First-principles data

the gas-phase reaction SiCl(CH3)3 + Si(NH2)4 → Si(CH3)3(NHSi(NH2)3) + HCl (second reactant: a molecular model of an amino group; surface modeled: silicon nitride) was studied in ωB97X-D3(BJ), where its S(TS) − ΣS(isolated starting reactants) at 298 K and 1 bar for step 1 of 2 on the singlet path equals -176.7 J/(mol K) and its vibrational zero-point term in H(TS) − H(separated reactants) for elementary step 1 of 2 along the singlet route equals 9.0 kJ/mol.
Within ωB97X-D3(BJ), the gas-phase oxidative addition MoCp2 + SiH4 → MoH(SiH3)Cp2 is found to have a transition-state entropy at 298 K and 1 bar (relative to the separated reactants, triplet path) of -150.7 J/(mol K) and a zero-point contribution to the transition-state enthalpy (relative to the separated reactants, triplet path) of 7.8 kJ/mol.
the gas-phase oxidative addition Cu(hfac) + Si2H6 → Cu(SiH3)2(hfac) (hfac: hexafluoroacetylacetonate) was studied in ωB97X-D3(BJ), where its S(TS) − ΣS(isolated starting reactants) at 298 K and 1 bar for step 2 of 2 on the singlet path equals -164.2 J/(mol K) and its vibrational zero-point term in H(TS) − H(separated reactants) for elementary step 2 of 2 along the singlet route equals 2.0 kJ/mol.
Within ωB97X-D3(BJ) (ωB97X-V for some structures), the gas-phase oxidative addition Ru(C6H6) + H2 → RuH2(C6H6) is found to have a transition-state entropy at 298 K and 1 bar (relative to the separated reactants, triplet path, step 2 of 2) of -82.0 J/(mol K) and a zero-point contribution to the transition-state enthalpy (relative to the separated reactants, triplet path, step 2 of 2) of 7.1 kJ/mol.